Calculated properties

| Crystal | Space group | Theory | Result | measured |
|---|---|---|---|---|
| orthorhombic BaYSi2 | Cmcm | r2SCAN meta-GGA | states at the Fermi level per eV per atom of its element (Ba 5d) 0.19; states at the Fermi level per eV per atom of its element (Y 4d) 0.19; states at the Fermi level per eV per atom of its element (Si 3p) 0.052 | - |
| rhombohedral Ba2Rh3Ge | R-3m | r2SCAN meta-GGA | mean Bader basin volume (Ba) 21.8 Å³; mean Bader basin volume (Rh) 20.3 Å³; mean Bader basin volume (Ge) 18.1 Å³ | - |
| monoclinic K2TlLaF8 | P2/m | r2SCAN meta-GGA | field gradient Vzz (La) 5.68 ×10²¹ V/m²; field gradient's asymmetry (La) 0.30; quadrupole coupling size (La) 28.3 MHz; highest NQR line (La) 6.00 MHz | - |
| tetragonal Sc5Te4 | I4/m | r²SCAN+rVV10 | magnetisation 0.21 T; spin polarisation at Fermi level 29 % | - |
| orthorhombic Pb5ZnGa6S15 | Ama2 | r2SCAN meta-GGA | theoretical least direct gap 2.69 eV; theoretical band gap with spin-orbit coupling 2.24 eV | band gap = 2.32 eV (orthorhombic) |
| orthorhombic PaTeClO6 | Imma | r2SCAN meta-GGA | formation energy -1.86 eV/atom | - |
| monoclinic ZnIn5Ga | C2/c | r2SCAN meta-GGA | mean Bader basin volume (Zn) 19.0 Å³; mean Bader basin volume (In) 25.5 Å³; mean Bader basin volume (Ga) 21.6 Å³ | - |
| hexagonal Ti5CuGa3 | P6_3/mcm | r2SCAN meta-GGA | magnetic moment 0.00 μB/atom | - |
| monoclinic Tl2CeNpSe4 | P2/m | HSE06 hybrid DFT | theoretical least direct gap 1.92 eV | - |
| BiScTeO6 | P-31c | HSE06 hybrid DFT | theoretical least direct gap 3.47 eV; theoretical band gap with spin-orbit coupling 3.10 eV; theoretical least direct gap with spin-orbit coupling 3.10 eV | - |
| tetragonal LaY5Mg4 | P4/mmm | r2SCAN meta-GGA | magnetisation 0.021 T; spin polarisation at Fermi level -12 % | - |
| orthorhombic Y2ZnGa3 | Fmmm | r2SCAN meta-GGA | mean Bader charge (Y) 1.60 e; mean Bader charge (Zn) -0.59 e; mean Bader charge (Ga) -0.87 e | - |
| orthorhombic Ba3Ga2SnGe | Imm2 | r2SCAN meta-GGA | electrons per atom (filled shells, Ge 4p) 3.6; band centre from the Fermi level (filled shells, Ge 4p) -1.72 eV | - |
| rhombohedral Sc2AlVO6 | R3 | HSE06 hybrid DFT | sizes of the largest moments within atomic spheres (V) 1.52 μB | - |
| orthorhombic KLuBeSe3 | Cmcm | r²SCAN+rVV10 shifted to the HSE06 gap | refractive index at long wavelengths 2.28; electronic permittivity 5.19; refractive index at 589 nm 2.39; birefringence at long wavelengths 0.123; birefringence at 589 nm 0.164; Abbe number 15 | - |
| tetragonal RuPt | P4/nmm | r2SCAN meta-GGA | interband ε2 (3 eV) 19; interband ε2 (5 eV) 5.0 | - |
| tetragonal CaMg8Ir4 | I4/mmm | r2SCAN meta-GGA | theoretical band gap 0.00 eV | - |
| TaNi9In2 | P4/mmm | r2SCAN meta-GGA | states at Fermi level with spin-orbit coupling 0.55 per eV per atom | - |
| monoclinic AgCd2PaO6 | C2/m | r²SCAN shifted to the HSE06 gap | theoretical onset above band gap 0.11 eV; onset of direct absorption at 10 per μm 2.88 eV; direct absorption at 589 nm 0.00 per μm; efficiency of an ideal solar cell 0.5 μm thick by direct absorption 7.9 % | - |
| orthorhombic BiInTe | Pnma | r²SCAN+rVV10 | field gradient Vzz (Bi) -13.5 ×10²¹ V/m²; field gradient's asymmetry (Bi) 0.26; quadrupole coupling size (Bi) 138 MHz; highest NQR line (Bi) 22.8 MHz; field gradient Vzz (In) -12.4 ×10²¹ V/m²; field gradient's asymmetry (In) 0.02 | - |
| monoclinic FeTi6S12 | C2/m | r2SCAN meta-GGA | mean Bader basin volume (Fe) 10.4 Å³; mean Bader basin volume (Ti) 8.8 Å³; mean Bader basin volume (S) 24.1 Å³ | - |
| rhombohedral Ba3Rh7In2 | R-3m | r2SCAN meta-GGA | absorption of a small sphere in water (400 to 700 nm) 18 μm²/μm³; absorption of a small sphere in water (700 to 1350 nm) 4.2 μm²/μm³ | - |
| trigonal Ca3TeS2 | P-3m1 | r²SCAN+rVV10 shifted to the HSE06 gap | refractive index at long wavelengths 2.28; electronic permittivity 5.20; refractive index at 589 nm 2.41; birefringence at long wavelengths 0.004; birefringence at 589 nm 0.013; onset of direct absorption at 1 per μm 2.94 eV | - |
| monoclinic K2FeF5·H2O | C2/c | r²SCAN+U | mean field temperature 6.2 K; Curie Weiss temperature -7.5 K; magnon bandwidth 0.70 meV; fastest magnon speed 0.41 km/s; slowest magnon speed 0.02 km/s | - |